DFT results

1. hydroxylated wurtzite ZnO(0001), with 5.6 bridging OH per nm², ordered monolayer of the aminosilane C12H29NSi (O-H* + R-SiMe2(NMe2) → O-SiMe2R* + HNMe2, R = octyl): optB88-vdW on rev-vdW-DF2 geometries (remark: not checked against measurements; the polar slab has an unscreened field; a small difference, which magnifies errors) reaction energy per additional molecule as coverage goes from 2.22 to 2.77 nm⁻² (negative if favourable) -1.8 eV